Computed values

Within r2SCAN meta-GGA, MgNiRh4Al2 (P4/mmm) is found to have a Ni 3d PDOS at E_F (states/eV/Ni atom) of 0.52, a Rh 4d PDOS at E_F (states/eV/Rh atom) of 0.30 and an Al 3p PDOS at E_F (states/eV/Al atom) of 0.12. AgSnSeS (P4mm, no. 99) was studied in r2SCAN+rVV10, where its Ag 4d PDOS at E_F (states/eV/Ag atom) equals 0.18, its Sn 5s PDOS at E_F (states/eV/Sn atom) equals 0.16, its Sn 5p PDOS at E_F (states/eV/Sn atom) equals 0.18, its Se 4p PDOS at E_F (states/eV/Se atom) equals 0.22 and its S 3p PDOS at E_F (states/eV/S atom) equals 0.41. Ni21Sb2P6 (Fm-3m, no. 225) was studied in r2SCAN meta-GGA, where its Ni 3d PDOS at E_F (states/eV/Ni atom) equals 0.53, its Sb 5s PDOS at E_F (states/eV/Sb atom) equals 0.043, its Sb 5p PDOS at E_F (states/eV/Sb atom) equals 0.61 and its P 3p PDOS at E_F (states/eV/P atom) equals 0.24. Within r2SCAN+rVV10, Y3AuS (Pnma, no. 62) is found to have an Y 4d PDOS at E_F (states/eV/Y atom) of 0.58, an Au 5d PDOS at E_F (states/eV/Au atom) of 0.041 and a S 3p PDOS at E_F (states/eV/S atom) of 0.039. Within r2SCAN meta-GGA, Y3Mg3Co (Fd-3m, no. 227) is found to have an Y 4d PDOS at E_F (states/eV/Y atom) of 1.09 and a Co 3d PDOS at E_F (states/eV/Co atom) of 0.48. Within r2SCAN meta-GGA, La2Ir2In (Immm) is found to have a La 5d PDOS at E_F (states/eV/La atom) of 0.59, a La 4f PDOS at E_F (states/eV/La atom) of 0.080, an Ir 5d PDOS at E_F (states/eV/Ir atom) of 0.57, an In 5s PDOS at E_F (states/eV/In atom) of 0.064 and an In 5p PDOS at E_F (states/eV/In atom) of 0.59. Within r2SCAN meta-GGA, Cr3Rh3S8 (P-1, no. 2) is found to have a Cr 3d PDOS at E_F (states/eV/Cr atom) of 0.30, a Rh 4d PDOS at E_F (states/eV/Rh atom) of 0.52 and a S 3p PDOS at E_F (states/eV/S atom) of 0.17. Within r2SCAN meta-GGA, Am4NiCu3 (Pm, no. 6) is found to have an Am 6d PDOS at E_F (states/eV/Am atom) of 0.63, an Am 5f PDOS at E_F (states/eV/Am atom) of 0.51, a Ni 3d PDOS at E_F (states/eV/Ni atom) of 0.51 and a Cu 3d PDOS at E_F (states/eV/Cu atom) of 0.073.